Compound & Symmetry & System & Theory & Result \\
\hline
RbMgBiBr$_6$ & P312 & - & PET-OMat-S (machine-learned potential) & volume 39.3 Å³ per atom \\
Cs$_2$GeF$_2$Cl$_4$ & I4/mmm & at 3 GPa & r2SCAN & static permittivity 5.0 \\